pristine W(110), ordered monolayer of the phosphonic acid C8H19O3P (R-PO(OH)2 → RPO3* + H2, R = octyl), 4.72 molecules/nm², 1 per cell
functional: rev-vdW-DF2
remark: this kind of calculation missed its lab check
monolayer thickness (top atom of the uncoated surface to top atom of the molecules, excluding H): 11.5 Å

hydroxylated α-Al2O3(0001), with 15.3 bridging OH per nm², band of the O-H stretch of hydrogen-bonded OH bonded to two Al (2 modes per cell) at the reacting site before the step O-H* + MoOCl4 → O-MoOCl3* + HCl, 1.4 nm² cell
functional: r2SCAN+rVV10
remark: such values missed their lab check in r2SCAN+rVV10; rough for a hydrogen-bonded group
0→1 transition wavenumber (Morse oscillator estimate): 3374 cm⁻¹

the second intermediate in the aqueous cleavage of the Si-O bond of SiF3-OB(OH)2 (a cluster model of borosilicate glass) by H3PO4, 3 further explicit waters, etchant at 1 mol/L, associative path; at this point: adduct
functional: B3LYP-D4/C-PCM
silicon–oxygen separation along the bond to the leaving group: 1.747 Å

exchange reaction Ir(acac)(CO)2 (g) + SiH2I2 (g) → IrI(CO)2 (g) + SiH2IOC(CH3)(CHC(CH3)(O)) (g), acac: acetylacetonate
functional: ωB97M-V//ωB97X-D3(BJ)
remark: not checked against measurements
H(TS) − ΣH(isolated starting reactants) at 298 K for step 2 of 2 on the singlet path: 60.8 kJ/mol

α-PbO2-type TiO2 with 2 Sc for Ti and 2 Sb for Ti in 8 formula units, lowest arrangement found, stress-free
functional: r2SCAN+rVV10
remark: this method missed its lab check; the α-PbO2-type cell is partly reconstructed; these methods wrongly put other TiO2 phases below rutile; the α-PbO2-type cell's phonons weren't tested
relative energy (rutile = 0): -58.3 meV per formula unit

Al at the Σ7(321)[-111] symmetric tilt GB in fcc Cu, substitutional solute on the Cu site, 4.18 atoms nm⁻²
functional: LAK + Landauer transport
remark: the same calculation in r2SCAN missed its lab check on pure metals' clean boundaries; may not be converged
additional specific resistance due to the solute: 0.060 fΩ m²
ASR (area-specific resistance): 0.222 fΩ m²
average electron reflection coefficient: 20.2 %
specific Landauer conductance (per unit area): 0.9111 ×10¹⁵ S/m²

bare Ru(0001) surface, full inhibitor layer of acetic acid (bound by AcOH → C2H3O2* + ½ H2), supercell area 1.57 nm², surface density 7.6 molecules per nm²
functional: RPBE//r2SCAN+rVV10
remark: r2SCAN+rVV10 missed its lab check on layers' densities and losses
average ΔE of reaction per molecule: -0.14 eV
re-adsorption reaction energy of the least strongly bound molecule: 0.82 eV

AlHBr* ⟶ AlBr* + H* at the Al-terminated (110) facet of γ-phase TiAl
functional: rev-vdW-DF2
remark: this method missed its lab check; no saddle was found on the path
energy barrier of the proposed pathway from the adsorbed reactant: 0.06 eV

clean (2 × 1) Si(001) surface, band of the As-H stretch of AsH2 bonded to Si (the lower in wavenumber of 2 such; one mode per cell) at the reacting site after the step AsH3(g) → AsH2* + H* (at the two atoms of one dimer (bare Si and bare Ge)), slab model with a cell area of 2.4 nm²
functional: PBEsol
remark: the product may have lower forms
average length of the stretching bonds: 1.542 Å

3R-indium(II) selenide, Mo at an interstitial site
functional: r2SCAN+rVV10
remark: the spin is unsure; a lower state may be missing; this charge state isn't settled
local magnetic moment on the Mo atom in charge state +3, within its PAW sphere: 2.54 μ_B
local magnetic moment on the Mo atom in charge state +2, within its PAW sphere: 3.02 μ_B
local magnetic moment on the Mo atom in charge state +1, within its PAW sphere: 3.39 μ_B

gas-phase reaction InH2(OEt) → InH2(OH) + C2H4
functional: r2SCAN-D4//PBE0-D3(BJ)
remark: not checked against measurements
enthalpy of activation at 298 K (one step): 235.9 kJ/mol

amorphous-phase HfO2, one Ne atom, closest guest–host pair Ne···O at 2.21 Å, in one cell's bottleneck centred 1.56 Å from the nearest atom of the glass without the guest
functional: r2SCAN+rVV10
remark: not checked against measurements; a learned potential made the glass; bonds of the glass change; the gas only turns or shifts at the saddle; a structure isn't fully relaxed
percolation barrier for diffusion through the glass, measured from the deepest site: 2.14 eV

Pca2_1 Hf0.5Zr0.5O2(001) ferroelectric capacitor with TaN(110) top and bottom electrodes in short circuit, 8 cation planes thick, ordered alloy, rock-salt TaN strained to fit the film, abrupt single-domain model, polarization counted from cubic fluorite, planes counted from the interface that the polarization points away from
functional: r2SCAN+rVV10
remark: not checked against measurements
mean cation Bader charge q_Bader in cation plane 7: 2.65 e
mean cation Bader charge q_Bader in cation plane 8: 2.39 e

monoclinic ZrO2(-111), hydroxylated (4.5 bridging OH per nm²), reaction [C4H9O]* + Ru(tmm)(CO)3 → [C4H9O]Ru(tmm)(CO)2* + CO (Ru(tmm)(CO)3 = tricarbonyl(trimethylenemethane)ruthenium) at a full inhibitor layer of butanal (bound by butanal + H* → C4H9O*; 3.0 per nm²), less one molecule per cell,, 1.33 nm² periodic slab model
functional: ωB97M-V//r2SCAN+rVV10
remark: not checked against measurements; an unconfirmed saddle
apparent activation energy relative to the separated reactants: 0.82 eV
activation barrier from the adsorbed state: 1.89 eV

clean Si-Co-Si trilayer-terminated CoSi2(111), O atom (bonded to C and Si, and to Si of the surface; one of 3 alike) of intact adsorbed Si(OEt)4, surface coverage 0.91 nm⁻²
functional: r2SCAN on r2SCAN+rVV10 geometries
initial-state Bader charge of O (no core hole): -1.45 e
QTAIM charge of O in the presence of the core hole, including the hole's charge: -0.89 e
extra electrons in the adsorbate's Bader volumes with the core hole relative to the ground state (overestimate of charge transfer): 0.51
initial-state O 1s CLS range over like atoms (max − min): 0.31 eV

CNC adsorbed on Ni(111)
functional: rev-vdW-DF2
Bader charge on the adsorbate (net): -0.84 e
ΔΦ_ads at an area of 0.85 nm² per adsorbate: 0.17 eV
maximum harmonic vibrational wavenumber of the adsorbate: 1147 cm⁻¹

amorphous InGaZnO4 generated with a cooling rate of 3 K/ps, Zn atom (bonded to 4 O at 1.90 to 2.12 Å), pristine, quenched model 7
functional: r2SCAN with semicore states
remark: such values missed their lab check; a learned potential made the glass
⁶⁷Zn quadrupole coupling C_Q (eQV_zz/h): 24.3 MHz

gaseous Ru(OAc)⁻, quintet, anion of: (acetato)ruthenium
functional: PBE0-D3(BJ)//ωB97X-D3(BJ)
remark: the triplet is spin-contaminated, so the true gap may differ much
spin-state splitting E_triplet − E_quintet (no ZPE): 0.38 eV

HCN/t-MoSi2(112) (Si-terminated)
functional: rev-vdW-DF2
remark: the surface itself rearranges
minimum bond length from adsorbed-species carbon to surface silicon: 1.89 Å
minimum bond length from adsorbed-species carbon to surface molybdenum: 2.25 Å
minimum bond length from adsorbed-species nitrogen to surface silicon: 1.83 Å
minimum bond length from adsorbed-species nitrogen to surface molybdenum: 2.20 Å
C–H bond length in the adsorbate: 1.10 Å
C–N bond length in the adsorbate: 1.43 Å

K adsorbed on free-standing single-layer 2H-MoS2
functional: r2SCAN+rVV10
remark: a shallow level, mostly set by the cell's size; depends on the cell's size; such values missed their lab check
charge-state transition level (+/0) referenced to the VBM: 1.40 eV
charge-state transition level (+/0) under the CBM: 0.36 eV
defect level ε(+1/0) with respect to the vacuum level: -4.76 eV

La substituting for Zr paired with an O vacancy at the 180° domain wall on (100) in polar orthorhombic (Pca2₁) ZrO2, with the tetragonal pattern reversed and the polar layers in register, charge +1, defect at (0, 0, 0) and (0.25, -0.25, -0.25) of the non-polar parent's cell, 3-fold O site, one defect per 51 Å² of wall, wall moving with oxygen crossing the cation plane
functional: r2SCAN on r2SCAN+rVV10 geometries
remark: not checked against measurements
Eb of the pristine domain wall (same wall area): 0.071 eV

amorphous InGaO_x (In/Ga = 1/5), O atom (neighbours Ga at 1.84 Å (which has 4 O), Ga at 1.92 Å (6 O), In at 2.14 Å (6 O); 2.31 Å from the defect) at interstitial H (charge 0; as H on metal; nearest metals Ga at 2.2 Å, In at 2.8 Å, Ga at 2.8 Å, Ga at 3.0 Å and Ga at 3.1 Å)
functional: r²SCAN
remark: a learned potential made the glass; the structure isn't a minimum in HSE06; this form is never the stable one in HSE06
isotropic ¹⁷O hyperfine constant a_iso: -31.0 MHz
¹⁷O hyperfine coupling Axx (smallest-magnitude principal value): -21.0 MHz
¹⁷O hyperfine coupling Ayy (intermediate-magnitude principal value): -21.0 MHz
oxygen-17 principal hyperfine parameter A of largest magnitude: -50.9 MHz

(O2)_i in amorphous In–Ga–Zn–O (In:Ga:Zn = 1:3:6), void-adjacent site, q = 0 geometry: triplet O2, d(O–Zn) = 2.32 Å, no metal bond on the second O
functional: HISS
remark: a learned potential made the glass; not checked against measurements, and a related check on crystals missed; one site in one model
charge-state transition level (0/−) under the CBM: 1.71 eV

Al(CH3)3 adsorbed on Al-terminated RuAl(100) precovered with 14.9 Al per nm², 1.07 nm² cell
functional: optB88-vdW//rev-vdW-DF2
remark: the same calculation in rev-vdW-DF2 missed its lab check on clean surfaces; an adsorbed state may be short-lived; the layer is metastable; it binds differently on the clean surface
E_ads − E_ads(clean surface), positive if weaker: 0.82 eV